Calculated properties

Q: What does r²SCAN give for LaOS (Cmce)?
A: The formation energy is -2.91 eV atom⁻¹.

Q: What does r²SCAN+rVV10 give for the strontium tantalum nitride Sr2TaN3 (C2/c)?
A: The formation energy is -1.40 eV atom⁻¹.

Q: What does r²SCAN+rVV10 give for the Ca-Rh-Bi compound Ca3Rh2Bi3 (Cmcm)?
A: The formation energy is -0.71 eV atom⁻¹.

Q: What does rev-vdW-DF2 give for the thallium scandium oxide TlScO2 (Pmmn)?
A: The formation energy is -2.56 eV atom⁻¹.

Q: What does r²SCAN+rVV10 give for Li2MgSnSe4 (I-4)?
A: The formation energy is -1.09 eV atom⁻¹.

Q: What does HSE06 give for the titanium tin oxide TiSn2O6 (P-421m)?
A: The formation energy is -2.16 eV atom⁻¹.

Q: What does r²SCAN give for the Nd-Rh-In compound Nd2Rh4In3 (C2/m)?
A: The formation energy is -0.61 eV atom⁻¹.

Q: What does r²SCAN give for the mercury bismuth arsenide HgBiAs (P3m1)?
A: The formation energy is 0.05 eV atom⁻¹.

Q: What does r²SCAN give for the strontium rhodium oxide SrRh2O4 (Pmmn)?
A: The formation energy is -1.60 eV atom⁻¹.

Task: estimate the r²SCAN result for the calcium platinum boride CaPt6B4 (P-3m1).
Answer: formation energy -0.45 eV atom⁻¹

Q: What does r²SCAN give for the Ca-Ho-Cd compound CaHoCd4 (Immm)?
A: The formation energy is -0.36 eV atom⁻¹.

Q: What does r²SCAN+rVV10 give for the Sc-Sn compound ScSn3 (Pm-3m) (non-spin-polarized)?
A: The formation energy is -0.26 eV atom⁻¹.